Simulation summary

At the DFT (PBEsol) level, the (11-20) surface of ZrPdAg (P63/mmc) (9.4 Å film) shows a workfunction of 4.14 eV. According to MACE-MPA-0 (machine-learned potential), a neutral Cu_N center in Zr4CuC2N (#166) (32-atom cell, from the pure elements) has a formation enthalpy of 5.58 eV. At the hybrid DFT (HSE06) level, an In_Zn center (next to 2 Pt and 1 Zn) in Y2PtZn3 intermetallic (#25) (1 in 24) (remark: doubtful: it includes the strain energy of another functional's geometry) shows a substitution energy E_sub of 0.09 eV. At the HSEsol level, rutile-type RuO2 shows a mean density of states in a window of roughly ±0.4 eV centred on EF of 0.235 states/eV per atom. At the r2SCAN+SOC level, the (010) facet of ScHf5C6 (scandium hafnium carbide) (#12) (4.9 Å film) shows a workfunction of 3.84 eV. According to HSE12s, the (010) facet of orthorhombic BeSiN2 (5.7 Å film) has an ionization energy of 7.57 eV. According to hybrid DFT (HSE06), the (100) facet of Zr2Ni2Sn intermetallic (#136) (3.5 Å film) has a mean density of states in a window of roughly ±0.2 eV centred on EF of 0.812 states/eV per atom. According to hybrid DFT (HSE06), Zr3Au intermetallic (#123) (remark: doubtful) has an average Fermi velocity of 3.339 10⁵ m/s. At the DFT (r2SCAN) level, a Si_P center in NaAlPO4F (#15) (1 in 4) shows a substitution energy E_sub of 1.46 eV. At the HISS level, the (101) surface of Fe8Si (I4/mmm) (12.5 Å film) (remark: doubtful) shows a workfunction of 3.87 eV. At the hybrid DFT (HSE06) level, a neutral Sr vacancy (site 2 of 2) in Sr3FeCu2O9 (P-3) (45-atom cell) (remark: doubtful) shows a net spin magnetisation per cell of 14.22 Bohr magnetons and a largest atomic spin magnetic moment of 2.679 Bohr magnetons. At the hybrid DFT (HSE06) level, the (100) facet of Ag3In intermetallic (#139) (6.2 Å film) shows a calculated VBM–CBM gap of 0.00 eV.